[r2SCAN on HSE06 geometries] alpha-germanium, substitutional manganese, at the measured lattice, charge -2, spin 5/2, about Td symmetry, nucleus: Ge with 4 Ge at 2.43 to 2.46 Å, 3.99 Å from the atom with the most spin, mean of 12 alike: local spin population from Voronoi analysis = 0.016 electrons
[ωB97M-V/SMD//B3LYP-D4 with no outer waters and a literature proton hydration energy] [Fe(C4H4O6)(H2O)3](aq) + H2O ⇌ [Fe(C4H4O6)(OH)(H2O)3]⁻(aq) + H⁺(aq), ligand, in any protonation state: L-tartrate (remark: this method missed its lab check; the method's mean absolute error on like measurements is 4.1 log units): pKa value at 25 °C = 11.2, standard Gibbs free energy of reaction at 25 °C = 64.1 kJ/mol
[PBE0-D3(BJ)/SMD//B3LYP-D4] the aqueous cleavage of the Si-N bond of Si(NH2)2(OH)-NHSiH3 (a cluster model of silicon nitride) by H3PO4, 3 further explicit waters, etchant at 1 mol/L, associative path (remark: this method missed its lab check; probably overstates the barrier, as another protonated group would leave first; ωB97M-V's Si-N barriers are far below those from measured etch rates): free energy of activation ΔG_act (25 °C, max. rise from reactants or any prior minimum) = 52.6 kJ/mol, log10(k_Eyring/s⁻¹) per bond at 25 °C with 1 mol/L etchant = 3.6
[HSE06-D3(BJ)//r2SCAN+rVV10] (10-10) facet of LaCl3, reaction La* + 3 Cl* + 2 NH3(g) → La vacancy + LaCl(NH2)2(g) + 2 HCl(g) at a top La atom (originally bonded to 8 Cl), 1.96 nm² cell (remark: r2SCAN+rVV10 missed its lab check on which materials etch): net reaction energy per atom removed = 7.99 eV
[r²SCAN] a-In–Ga–Zn–O with cation ratio In:Ga:Zn = 3:2:1, 36 In atoms, defect-free, quenched sample 5 (remark: such values missed their lab check, which had only other elements; a learned potential made the glass): avg. ¹¹⁵In QCC magnitude (C_Q, all sites) = 220 MHz, mean absolute ¹¹⁵In C_Q of the 3 InO4 sites = 259 MHz, mean absolute ¹¹⁵In C_Q of the 7 InO5 sites = 264 MHz, mean absolute ¹¹⁵In C_Q of the 26 InO6 sites = 204 MHz
[LAK on r2SCAN geometries] AlSb:Si (F-43m, [Si] = 1.1×10²¹ cm⁻³, 6.25% of the Sb sublattice), periodic array of neutral dopants, at the undoped r2SCAN+rVV10 lattice, no spin-orbit coupling (remark: not checked against measurements): depth of the Fermi level below the VBM = 0.274 eV, E_CBM − EF = 1.879 eV
[r²SCAN] S at the Ru(0001)/Ti(0001) coincidence interface, one solute atom per 1.01 nm², matched at 16:13 surface cells, rotated by 13.9°, Ti strained by 2.2% and 2.2% (remark: this method missed its lab check; an idealized interface, with no sites tried inside the Ti; the conductor would break within itself first): Rice-Wang strengthening energy per solute atom (positive = strengthening, negative = embrittling), solute remaining on the Ti surface = -2.79 eV, solute-induced change in work of separation, with the solute on the Ti side after fracture = -0.44 J/m2
[HSE06 ΔSCF on r2SCAN geometries] amorphous Ga-Zn oxide (Ga:Zn = 1:2), O atom (of those within 4 Å) whose 1s level changes most at interstitial H (charge -1) (remark: not checked against measurements; a learned potential made the glass; without the cell's charged background, about 0.2 eV higher per unit of positive charge; some sites include a lasting rearrangement of the glass; most sites probably have a lower form): site-averaged O 1s CLS in 4-fold zinc coordination (5 sites, site BE minus mean O BE in the defect-free film) = -0.72 eV
[r2SCAN+rVV10 on rev-vdW-DF2 geometries] bare Rh(111), ordered monolayer of the thiol C11H24S (R-SH → RS* + ½ H2, R = undecyl) (remark: not checked against measurements; a small difference, which magnifies errors): energy change per molecule added on taking the packing density from 4.02 to 4.60 per nm² (negative if energy is released) = -2.6 eV, energy change per molecule added on taking the packing density from 4.60 to 5.36 per nm² (negative if energy is released) = -1.6 eV
[harmonic transition-state theory on optB88-vdW//rev-vdW-DF2] the reaction Al(CH3)2Cl* → Al(CH3)Cl* + CH3* on Al-terminated Al3Ti(110) precovered with 15.0 F per nm², 1.4 nm² cell (remark: the same calculation in rev-vdW-DF2 missed its lab check on clean surfaces' barriers; the surface itself rearranges; the layer rearranges into a higher form than its reference, and a lower one may exist; the layer has a lower arrangement that the search missed; the barrier may be too high, as the path starts above the reactants' lowest state; may include a further rebuilding of the surface; may be too fast, as any rise to the separated fragments isn't counted): base-10 logarithm of the forward reaction rate constant in s⁻¹ at 200 °C = -3.2, base-10 logarithm of the forward reaction rate constant in s⁻¹ at 300 °C = -0.5, base-10 logarithm of the forward reaction rate constant in s⁻¹ at 400 °C = 1.4
[optB86b-vdW on r2SCAN geometries] diniobium nitride (#162), zinc substitutional on nitrogen, the lowest of the inequivalent sites (remark: not checked against measurements): defect formation energy of dissolved Zn, chemical potentials set by bulk Zn and N2 = 6.49 eV
[r²SCAN] β-gallium(III) oxide, aluminum substitutional on gallium complexed with the oxygen self-interstitial, charge +1, at a 6-fold site of Ga and a 3-fold site of O, C1 symmetry, local vibrational mode: the only one, mainly a stretch of O-O: mode kinetic energy fraction on the defect O = 0.52, mode kinetic energy fraction on O at 1.33 Å from the defect's O = 0.48
[harmonic transition-state theory on RPBE//rev-vdW-DF2] surface reaction NiCl2(ads) → NiCl(ads) + Cl(ads) on Ni/Si-terminated NiSi(111) initially covered with 5.2 I adatoms per nm², 1.16 nm² cell (remark: the layer rearranges into a higher form than its reference, and a lower one may exist; the barrier may be too high, as the path starts above the reactants' lowest state; the saddle has no imaginary mode on a rigid slab; the saddle is mainly another motion than the bond's breaking): log10 of the reverse rate constant in s⁻¹ at 300 °C, per site at unit coverages = 3.9
[HSE06 on r2SCAN geometries] amorphous Ga-Zn oxide (Ga:Zn = 2:1), O atom (bonded to 4 Zn at 1.93 to 2.06 Å), defect-free, quenched sample 7 (remark: such values missed their lab check; a learned potential made the glass): C_Q (e²qQ/h) of ¹⁷O = 1.75 MHz
[r2SCAN+rVV10] a-HfAl2O5, reaction Al-O + H2 → Al-H + H-O of one molecule with one Al-O bond, at one 1.73 Å bond picked for a low product, with the attacked Al bonded to 4 O, and the leaving O to 3 Al at angles of 116° and 125° to the bond (remark: a learned potential made the glass; other bonds change too; the attacked bond doesn't fully break): ΔZPE of reaction (vs. free molecule + bare glass) = 0.26 eV
[HSE06 on r2SCAN geometries] amorphous In-Zn oxide (In:Zn = 5:1), In atom (bonded to 5 O and 1 H; to 5 O without the defect; 1.82 Å from the defect) at an O vacancy holding one H (charge -1; as H on metal; the missing O was bonded to 3 In; nearest metals In at 1.8 Å, In at 2.1 Å, In at 2.4 Å, In at 3.4 Å and In at 3.6 Å) (remark: such values missed their lab check, which had only other elements; a learned potential made the glass; it may ionize in a larger cell; metals trap two of the electrons, and in HSE06 such forms are almost never as stable as charge +1): ¹¹⁵In NQCC (C_Q) = -134 MHz